Computed values

Calculations on a sheet of AlPSiS [P3m1] (2-layer slab) with PBEsol+D3(BJ) (remark: doubtful) yield a VBM depth below vacuum of 5.97 eV.
Calculations on the (110) facet of K3NbO2S2 [Fmm2] (thickness t = 6.9 Å) with PBEsol yield a surface energy per unit area of 0.27 J m-2.